Computed values

## amorphous-phase InGaZnO4, O atom (bonded to 1 In and 2 Ga; 2.88 Å from the defect) at an O vacancy (charge +2; the missing O was bonded to 3 In and 1 Ga; nearest metals Ga at 2.2 Å, In at 2.2 Å, In at 2.3 Å, In at 2.6 Å and Ga at 3.4 Å)
HSE06 on r²SCAN geometries results
remark: such values missed their lab check; a learned potential made the glass
¹⁷O QCC (C_Q): 6.51 MHz

## amorphous oxide with a metal composition of In:Ga:Zn = 1:3:2, O atom (bonded to 2 Ga and 2 Zn; 3.83 Å from the defect) at an O vacancy (charge +2; the missing O was bonded to 2 In, 1 Ga and 1 Zn; nearest metals In at 2.1 Å, Ga at 2.2 Å, Zn at 2.5 Å, Zn at 3.6 Å and In at 3.6 Å)
HSE06 on r²SCAN geometries results
remark: such values missed their lab check; a learned potential made the glass
¹⁷O QCC (C_Q): -3.29 MHz

## amorphous Ga2O3, O atom (bonded to 4 Ga; 3.19 Å from the defect) at interstitial H (charge +1; as a hydroxyl; nearest metals Ga at 2.2 Å, Ga at 2.3 Å, Ga at 2.6 Å, Ga at 2.9 Å and Ga at 2.9 Å)
DFT (r2SCAN) results
remark: such values missed their lab check; a learned potential made the glass; includes a lasting rearrangement of the glass
¹⁷O QCC (C_Q): 2.77 MHz
EFG asymmetry parameter η: 0.42

## amorphous oxide with a metal composition of In:Ga:Zn = 3:1:2, O atom (bonded to 3 In and 1 Zn; 2.86 Å from the defect) at an O vacancy holding one H (charge +1; as H on metal; the missing O was bonded to 3 In and 1 Zn; nearest metals Zn at 1.8 Å, In at 2.1 Å, In at 2.5 Å, In at 2.6 Å and Zn at 3.6 Å)
LAK on r²SCAN geometries results
remark: such values missed their lab check; a learned potential made the glass
¹⁷O QCC (C_Q): 4.12 MHz

## gallium zinc oxide (amorphous, 1 Ga per 2 Zn), O atom (bonded to 1 Ga and 2 Zn; 3.63 Å from the defect) at an O vacancy holding two H (charge 0; as two H on metals; the missing O was bonded to 1 Ga and 3 Zn; nearest metals Zn at 1.6 Å, Ga at 1.9 Å, Zn at 1.9 Å, Zn at 3.0 Å and Zn at 3.2 Å)
HSE06 on r²SCAN geometries results
remark: such values missed their lab check; a learned potential made the glass
¹⁷O QCC (C_Q): 3.88 MHz

## indium gallium oxide (amorphous, 3 In per 1 Ga), O atom (bonded to 2 In and 1 Ga; 3.03 Å from the defect) at interstitial H (charge -1; as a hydroxyl; nearest metals In at 2.6 Å, In at 2.6 Å, In at 2.6 Å, In at 2.8 Å and In at 3.1 Å)
DFT (r2SCAN) results
remark: such values missed their lab check; a learned potential made the glass; it may ionize in a larger cell; metals trap two of the electrons, and in HSE06 such forms are almost never as stable as charge +1; includes a lasting rearrangement of the glass
¹⁷O QCC (C_Q): 3.35 MHz
EFG asymmetry parameter η: 0.34

## amorphous oxide with a metal composition of In:Ga:Zn = 2:1:1, O atom (bonded to 2 In and 1 Ga; 3.58 Å from the defect) at an O vacancy holding one H (charge +1; as H on metal; the missing O was bonded to 2 In and 1 Ga; nearest metals In at 2.1 Å, In at 2.1 Å, Ga at 2.8 Å, Zn at 3.7 Å and Ga at 3.9 Å)
LAK on r²SCAN geometries results
remark: such values missed their lab check; a learned potential made the glass; includes a lasting rearrangement of the glass
¹⁷O QCC (C_Q): 5.19 MHz

## amorphous oxide with a metal composition of In:Ga:Zn = 5:1:3, O atom (bonded to 1 In and 3 Zn; 3.41 Å from the defect) at an O vacancy holding two H (charge 0; as two H on metals; the missing O was bonded to 3 In and 1 Zn; nearest metals In at 2.0 Å, In at 2.5 Å, Zn at 2.5 Å, In at 2.7 Å and In at 2.8 Å)
LAK on r²SCAN geometries results
remark: such values missed their lab check; a learned potential made the glass; includes a lasting rearrangement of the glass
¹⁷O QCC (C_Q): 2.82 MHz

## amorphous In-Ga-Zn oxide (In:Ga:Zn = 1:1:4), O atom (bonded to 2 In, 1 Ga and 1 Zn; 2.59 Å from the defect) at interstitial H (charge +1; as a hydroxyl; nearest metals Zn at 2.4 Å, Zn at 2.4 Å, Zn at 2.5 Å, Zn at 2.7 Å and Zn at 2.8 Å)
DFT (r2SCAN) results
remark: such values missed their lab check; a learned potential made the glass
¹⁷O QCC (C_Q): -2.33 MHz
EFG asymmetry parameter η: 0.87